{"compound": "Fe5PtPd4", "space_group": "P4/mmm", "system": "(101) surface, 10.6 Å film", "method": "HSE06", "remark": "doubtful: it includes the strain energy of another functional's geometry", "surface energy [J m⁻²]": 1.68}
{"compound": "Mo5 Nb2 V5", "space_group": "No. 12", "system": "neutral vacant vanadium site (next to 6 Mo, 4 Nb and 4 V), 36-atom cell", "method": "HSE06", "density of states within about 0.4 eV of the Fermi energy [states/eV per atom]": 0.757}
{"compound": "Ag1 Hf1 In1 Pd1", "space_group": "No. 216", "system": "Cd-on-In substitution, 1 in 8", "method": "HSE06", "remark": "doubtful", "ΔE_sub [eV]": 0.46}
{"compound": "Al2 Au2 Ba1 Mg1(11-20) slab", "space_group": "No. 164", "system": "4.5 Å film", "method": "PET-MAD-S 1.6 (machine-learned potential)", "surface energy [J m⁻²]": 0.90}
{"compound": "La3GaO", "space_group": "R-3m", "system": "S substituting for O, 1 in 7", "method": "MS0", "density of states within about 0.4 eV of the Fermi energy [states/eV per atom]": 0.665}
{"compound": "Al13 Cr4 Si4", "space_group": "No. 119", "system": "As-on-Si substitution, 1 in 8", "method": "MACE-MPA-0 (machine-learned potential)", "ΔE_sub [eV]": 0.21}
{"compound": "Al1 N4 Sc3", "space_group": "No. 215", "method": "r2SCAN+rVV10", "mixing enthalpy with respect to F-43m AlN and F-43m ScN [meV atom⁻¹]": 77.48}
{"compound": "CsCdVCl6", "space_group": "P312", "system": "neutral H interstitial, 27-atom cell, from the pure elements", "method": "r2SCAN+D3(BJ)", "remark": "doubtful: the cells may be in different spin or electronic states, so their differences needn't come from the stated change", "formation energy E_f [eV]": 0.17}